According to ωB97X-D3(BJ), the transition state for gas-phase oxidative addition of H$_{2}$ to CuCl to give CuH$_{2}$Cl (along the triplet reaction path) has a H-H distance (breaking bond) of 1.30 Å, a H-H Mayer bond order (breaking bond) of 0.12, a Cu-H distance (shorter forming bond) of 1.53 Å, a Cu-H Mayer bond order (shorter forming bond) of 0.82, a Cu-H distance (longer forming bond) of 1.93 Å and a Cu-H Mayer bond order (longer forming bond) of 0.31. According to rev-vdW-DF2, the band of the O-H stretch of OH bonded to Si (one mode per cell) at the reacting site after the step O-H* + O-SiMe2(NMe2)* → (O)2SiMe2* + HNMe2 (earlier: SiMe2(NMe2)2 binds at O-H and loses NMe2 as HNMe2) on amorphous SiO$_{2}$ with a surface OH density of 4.1 nm⁻² (in-plane cell area of 1.5 nm²) (remark: such values missed their lab check in r2SCAN+rVV10; one small patch, and a learned potential made the glass; the product may have lower forms) has a harmonic wavenumber of 3715 cm-1. At the ωB97M-V//ωB97X-D3(BJ) level, gas-phase fragmentation of the WCl$_{3}$⁻ anion to Cl⁻ and neutral WCl$_{2}$ (remark: not checked against measurements; a ground state's spin is unsure) shows a dissociation energy at 0 K of 2.72 eV. According to r2SCAN ΔSCF, the O self-interstitial next to Ga-site Al in InGaZnO$_{4}$ in P2/m, No. 10 (Ga and Zn ordered in rows, charge 0, on the O site with 1 Ga at 1.94 Å and 3 In at 2.21 to 2.23 Å, atom: Al with 5 O at 1.83 to 1.90 Å, part of the defect) (remark: such values missed their lab check, which had only other elements) has a core-level Al 2p binding-energy shift (relative to Al on Ga's site at charge 0) of -0.07 eV, an initial-state part of the Al 2p shift (relative to Al on Ga's site at charge 0) of -0.08 eV and a final-state (screening) part of the Al 2p shift (relative to Al on Ga's site at charge 0) of 0.01 eV. At the RPBE level, Si_Ru substitutional defect at the coincidence-site interface of RuAl(110) and TiN(111) with Ti termination of TiN (1 solute per 1.64 nm², 13:21 surface unit cell match, twist angle 11.3°, TiN strain 1.7% and -1.2%) (remark: the same calculation in r2SCAN missed its lab check; an idealized interface, with no sites tried inside the TiN; the conductor would break within itself first) shows a Rice-Wang change in the work of separation per solute atom (negative if embrittling) (solute on the TiN fracture surface) of -0.07 eV. According to PBEsol on HSE06 geometries, F on O's site next to a vacancy of N in Si2N2O in Cmc21 (charge +1, spin 1/2, about C1 symmetry, nucleus: Si with 1 O at 1.61 Å and 2 N at 1.70 to 1.73 Å, with the most spin) (remark: this charge is never the stable one; the isotropic part lacks core polarization) has an isotropic ²⁹Si hyperfine coupling a of -339 MHz and an axial ²⁹Si hyperfine coupling b (A∥ = a + 2b) of -26.4 MHz. According to B2GP-PLYP-D3(BJ)//ωB97X-D3(BJ), the gas-phase dissociation NEtMe → CH3NCHCH3 + H (parent molecule: ethylmethylaminyl radical) (remark: not checked against measurements) has a bond dissociation energy at 0 K of 1.20 eV. According to PBEsol on rescaled r2SCAN geometries, a pair of substitutional manganese (replacing aluminum) and interstitial oxygen atoms in Al in Fm$\bar{3}$m, No. 225 (108-atom host supercell) (remark: not checked against measurements; takes r2SCAN's k-mesh correction, which is too large for this functional; may not be converged with the k-mesh) has a binding energy (of the most stable configuration found, positive if they attract) of 0.052 eV.